Al6PAs3Sb2 (space group P3m1) was studied in r²SCAN+D4, where its volume equals 24.3 Å³ per atom.

Within HISS, triclinic ZnIn₃AsS₄ (space group P1, triclinic) is found to have a mean electron effective mass of 0.20 electron masses.

Within LDA, monoclinic BeCuAlSe₃ (space group Cm, monoclinic) is found to have a mean electron effective mass of 0.14 electron masses.

corundum V2O3 (space group R-3c) (+2% biaxial strain in the (11-20) plane) was studied in mBEEF, where its net magnetic moment equals 0.80 μB per atom.

Within HSE06, trigonal K₃BrI₂ (space group P-3m1, trigonal) is found to have a calculated band gap of 4.81 eV.

Within HSE06, Mn3Si (space group P63/mmc) (remark: not the ground state) is found to have a calculated band gap of 0.00 eV. Measurements on Mn3Si (Fm-3m) find a band gap of 0 eV (metallic, no gap).

Within r2SCAN, orthorhombic InGaB₂N₄ (space group Amm2, orthorhombic) (+1.2% uniaxial deformation along [010]) is found to have a lowest optical phonon at the zone centre (negative if imaginary) of 62.33 cm⁻¹, a mean electronic relative permittivity of 5.911 and a long-wavelength refractive index (mean over directions) of 2.431.

WTi2C3 (space group Amm2) was studied in mBEEF (remark: doubtful: it includes the strain energy of another functional's geometry), where its formation energy equals -0.10 eV per atom.